First-principles data

We ran r²SCAN on Ti2SbTe (P-3m1) and found that its calculated band gap is 0.0 eV.
We ran HSE on ZrY$_3$Li$_3$O$_8$ (C222) and found that its calculated band gap is 5.9 eV.
We ran r²SCAN on FeCl3 (Cm) and found that its calculated least direct gap is 0.91 eV.
When BaCo2Zn2B (P4/mmm) is calculated with r²SCAN, the volume is 16 Å³ per atom.
When NbAuI$_6$ (P-31c) is calculated with r2SCAN+rVV10, the volume is 34 Å³ per atom.
When D019 InTi$_3$ (P6$_3$/mmc) is calculated with GGA-PBE, the volume is 18 Å³ per atom.
When VMn$_2$O$_4$ (I4$_1$/amd) is calculated with r2SCAN+U, the density is 4.72 g/cm³.
We ran GGA-PBE on GaIn$_2$NaF$_6$ (Fm-3m) and found that its formation energy is -2.3 eV per atom.
We ran r2SCAN+rVV10 on ZrCoSe$_2$I$_2$ (P-3m1) and found that its formation energy is -0.9 eV per atom.
We ran r²SCAN on ZrOTe (P4/nmm) and found that its density is 6.28 g/cm³, its energy above competing phases is 34 meV/atom and its cohesive energy is 5.97 eV/atom.
When Mn$_7$Ni$_5$F$_{24}$ (P312) is calculated with r2SCAN+U, the calculated least direct gap is 3.53 eV.
When cesium hexafluorostannate (Fm-3m) is calculated with GGA-PBE, the volume is 23 Å³ per atom.
We ran HSE on ZrSn2S6 (P-31m) and found that its calculated band gap is 1.4 eV.
When Bi$_2$Au$_3$K$_3$ (I-43m) is calculated with r2SCAN+rVV10, the bulk modulus is 25 GPa.
When Rb2CaPbBr6 (P4/m) is calculated with r2SCAN+rVV10, the calculated band gap is 3.2 eV.
We ran r²SCAN on BiTl$_5$O$_4$ (P1) and found that its volume is 25 Å³ per atom.